Al6TiSc (P4/mmm)
functional: HSE06 hybrid DFT
density of states N(E) averaged over approximately E_F ± 0.2 eV: 0.284 states/eV per atom

Al3BN2As2 (P3m1), using the Al3BN2P2 cell parameters
functional: MACE-MPA-0 (machine-learned potential)
remark: without LO-TO splitting
top zone-centre optical mode: 732 1/cm

Sn3Sb2 (P-3m1)
functional: SCAN
ΔH_f: 0.14 eV atom⁻¹

AgCaP (P63/mmc)
functional: HSE06 hybrid DFT
calculated band gap E_g: 0.86 eV